non-crystalline In–Ga–Zn oxide with [In]:[Ga]:[Zn] = 4:1:1, O atom (bonded to 2 In and 1 Ga; 1.58 Å from the defect) at interstitial H (charge -1; as a hydroxyl; nearest metals Ga at 2.5 Å, Ga at 2.5 Å, In at 2.6 Å, In at 2.7 Å and In at 2.8 Å) | LAK on r²SCAN geometries (remark: such values missed their lab check; a learned potential made the glass; the structure isn't a minimum in HSE06; metals trap two of the electrons, and in HSE06 such forms are almost never as stable as charge +1) | electric quadrupole coupling constant C_Q of the O-17 nucleus -3.62 MHz
a-GaZnO (Ga:Zn = 1:1), O atom (bonded to 2 Ga and 2 Zn; to 2 Ga and 1 Zn without the defect; 1.59 Å from the defect) at an O vacancy (charge +2; the missing O was bonded to 3 Ga; nearest metals Ga at 1.8 Å, Ga at 1.8 Å, Ga at 2.3 Å, Zn at 3.3 Å and Zn at 3.4 Å) | LAK on r²SCAN geometries (remark: such values missed their lab check; a learned potential made the glass; includes a lasting rearrangement of the glass) | electric quadrupole coupling constant C_Q of the O-17 nucleus -2.98 MHz
a-GaZnO (Ga:Zn = 1:2), O atom (bonded to 1 Ga and 3 Zn; 2.63 Å from the defect) at an O vacancy holding one H (charge -1; as H on metal; the missing O was bonded to 2 Ga and 1 Zn; nearest metals Zn at 1.8 Å, Ga at 1.9 Å, Ga at 2.1 Å, Zn at 2.7 Å and Ga at 3.4 Å) | LAK on r²SCAN geometries (remark: such values missed their lab check; a learned potential made the glass; metals trap two of the electrons, and in HSE06 such forms are almost never as stable as charge +1) | electric quadrupole coupling constant C_Q of the O-17 nucleus -1.37 MHz
a-GaZnO (Ga:Zn = 5:1), O atom (of a hydroxyl; neighbours Ga at 1.83 Å (which has 4 O), Ga at 1.92 Å (3 O); H at 1.054 Å; 1.05 Å from the defect) at interstitial H (charge -1; as a hydroxyl; nearest metals Ga at 2.3 Å, Ga at 2.4 Å, Ga at 2.6 Å, Ga at 2.7 Å and Zn at 3.1 Å) | HSE06 on r²SCAN geometries (remark: such values missed their lab check; a learned potential made the glass; metals trap two of the electrons) | electric quadrupole coupling constant C_Q of the O-17 nucleus 6.10 MHz | electric-field-gradient (EFG) asymmetry η 0.46
amorphous In-Ga oxide (In:Ga = 1:5), O atom (bonded to 1 In and 2 Ga; 2.31 Å from the defect) at interstitial H (charge -1; as a hydroxyl; nearest metals Ga at 2.5 Å, In at 2.7 Å, Ga at 2.7 Å, Ga at 2.9 Å and Ga at 2.9 Å) | r²SCAN (remark: such values missed their lab check; a learned potential made the glass; metals trap two of the electrons, and in HSE06 such forms are almost never as stable as charge +1) | electric quadrupole coupling constant C_Q of the O-17 nucleus 5.33 MHz | electric-field-gradient (EFG) asymmetry η 0.17
a-InGaO (In:Ga = 1:1), O atom (bonded to 1 In and 2 Ga; 2.52 Å from the defect) at an O vacancy holding one H (charge +1; as H on metal; the missing O was bonded to 3 Ga; nearest metals Ga at 1.7 Å, Ga at 2.0 Å, Ga at 2.3 Å, Ga at 3.3 Å and In at 3.5 Å) | r²SCAN (remark: such values missed their lab check; a learned potential made the glass) | electric quadrupole coupling constant C_Q of the O-17 nucleus 5.86 MHz | electric-field-gradient (EFG) asymmetry η 0.33
a-InZnO (In:Zn = 1:1), O atom (bonded to 3 In and 1 Zn at 2.06 to 2.16 Å), quenched, defect-free, sample ID 5 | LAK on r²SCAN geometries (remark: such values missed their lab check; a learned potential made the glass) | electric quadrupole coupling constant C_Q of the O-17 nucleus -3.26 MHz
a-InZnO (In:Zn = 2:1), O atom (bonded to 3 In; 2.77 Å from the defect) at an O vacancy (charge +2; the missing O was bonded to 3 In and 1 Zn; nearest metals In at 2.3 Å, In at 2.3 Å, In at 2.6 Å, Zn at 2.7 Å and In at 3.3 Å) | r²SCAN (remark: such values missed their lab check; a learned potential made the glass; includes a lasting rearrangement of the glass) | electric quadrupole coupling constant C_Q of the O-17 nucleus 5.75 MHz | electric-field-gradient (EFG) asymmetry η 0.62